AM05 predicts that B2 MnZn (space group Pm-3m) (remark: doubtful: the average over energy may be far from the value at the Fermi level itself, and can even change the other way) has a DOS near E_F (about ±0.4 eV) of 0.621 states/eV per atom.
rSCAN predicts that boron phosphide (BP) (space group Fm-3m) (remark: doubtful: it includes the strain energy of another functional's geometry) has an E_form of 0.72 eV atom⁻¹. Measurements on BP (cubic, F-43m) find a formation enthalpy of -115.5 kJ/mol (298 K).
GFN1-xTB (tight binding) predicts that Ge13C3 (space group Cm) (remark: doubtful: it relaxed to a cell whose proportions differ from the given one's by over 8%; without LO-TO splitting) has a highest-frequency Γ mode without LO–TO splitting of 603 cm-1.
rVV10 predicts that tetragonal iron(II) sulfide has a DOS near E_F (about ±0.2 eV) of 0.550 states/eV per atom and a mean magnitude of the group velocity on the Fermi surface of 2.976 10⁵ m/s.